DFT results

GeCu2O4 [Fddd] by rMS-RPBEl -> total magnetic moment per atom 0.00 μ_B/atom
RhAuAg4 [Pmmm] by N12 -> total magnetic moment per atom 0.07 μ_B/atom
MoFeCoPb [F-43m], on the lattice of CrFeCoPb by DFT-PBEsol -> total magnetic moment per atom 0.72 μ_B/atom
B<sub>2</sub>Fe<sub>2</sub>In [Cmmm] by DFT (r2SCAN) -> total magnetic moment per atom 0.00 μ_B/atom
Y4Ti4Sn3Ge [I4mm] by DFT (LDA) -> total magnetic moment per atom 0.00 μ_B/atom
HfO<sub>4</sub>V<sub>2</sub> [I4<sub>1</sub>/amd] by r2SCAN+D3(BJ) -> total magnetic moment per atom 0.00 μ_B/atom
FeTl<sub>3</sub> [P4<sub>2</sub>/mnm] by r2SCAN+rVV10 -> total magnetic moment per atom 0.65 μ_B/atom
Ga<sub>2</sub>Ru<sub>3</sub>Sr [P6/mmm] by DFT (LDA) -> total magnetic moment per atom 0.00 μ_B/atom
TiVTaS6 [P3m1] by BEEF-vdW (remark: doubtful: it relaxed to a cell whose proportions differ from the given one's by over 8%) -> total magnetic moment per atom 0.11 μ_B/atom
Sn<sub>3</sub>V [I4/mmm] by DFT-PBEsol -> total magnetic moment per atom 0.71 μ_B/atom
Cd5Mn3Se4Te4 [R3m] by hybrid DFT (HSE06) (remark: not the ground state) -> total magnetic moment per atom 0.94 μ_B/atom
Al<sub>6</sub>Fe<sub>2</sub>TiZr<sub>3</sub> [R3m] by DFT-PBEsol -> total magnetic moment per atom 0.24 μ_B/atom
As<sub>2</sub>FeO [Pmc2<sub>1</sub>], -2.4% uniaxial deformation along [100] by SOGGA -> total magnetic moment per atom 0.00 μ_B/atom
Pd<sub>2</sub>PtV [P4/mmm] by r2SCAN+SOC -> total magnetic moment per atom 0.35 μ_B/atom
N<sub>3</sub>V<sub>2</sub>Zr [R32], at the lattice parameters of ZrNb<sub>2</sub>N<sub>3</sub> by hybrid DFT (HSE06) -> total magnetic moment per atom 0.19 μ_B/atom
CrF<sub>6</sub>Zn [R-3], -1.2% uniaxial deformation along [0001] by mBJ -> total magnetic moment per atom 0.25 μ_B/atom
PdNi2Ga [P4/mmm], +1.6% biaxial strain in the (110) plane, other dimensions held by HSEsol -> total magnetic moment per atom 0.32 μ_B/atom
Al<sub>2</sub>Co<sub>3</sub>Cu [P4mm] by OFR2 -> total magnetic moment per atom 0.44 μ_B/atom
C<sub>2</sub>N<sub>2</sub>NiSSe [Cm], uniaxial strain ∥ [010]: +3%, transverse dimensions constant by DFT (LDA) -> total magnetic moment per atom 0.29 μ_B/atom
Al<sub>2</sub>Co<sub>3</sub>V [P4/mmm] by PBEsol+SOC -> total magnetic moment per atom 0.36 μ_B/atom
NiSiZn<sub>2</sub> [I4/mmm], at the lattice parameters of NiCu<sub>2</sub>Si by r2SCAN+rVV10 -> total magnetic moment per atom 0.00 μ_B/atom
VMoS2Se2 [P-6m2] by hybrid DFT (HSE06) -> total magnetic moment per atom 0.17 μ_B/atom
CoIn [Pm-3m], at the lattice parameters of RhIn by r2SCAN+rVV10 -> total magnetic moment per atom 0.52 μ_B/atom
Co<sub>3</sub>Ni<sub>2</sub>Pd [P-6m2] by hybrid DFT (HSE06) (remark: doubtful: the run may have ended in a false, metastable or unconverged electronic or spin state) -> total magnetic moment per atom 1.26 μ_B/atom